Ta3WMo2N2 (space group P4mm, No. 99) / PBE / net magnetization: 0.00 μ_B/atom
BaGd2PdO5 (space group P4/mbm) / r2SCAN / net magnetization: 0.00 μ_B/atom
monoclinic yttrium(III) oxide / r2SCAN+rVV10 / net magnetization: 0.00 μ_B/atom
Cs2Ba2U2O9 (space group P-3m1) / r2SCAN / net magnetization: 0.00 μ_B/atom
CaNi(CN)2 (space group P21/m) / r2SCAN+rVV10 / net magnetization: 0.00 μ_B/atom
Ga3PSe3 (space group C2221, No. 20) / r2SCAN / net magnetization: 0.00 μ_B/atom
TiBe2Si2 (space group P-3m1, No. 164) / r2SCAN / net magnetization: 0.00 μ_B/atom
HgMn2Te2 (space group I4/mmm, No. 139) / r2SCAN+rVV10 / net magnetization: 0.00 μ_B/atom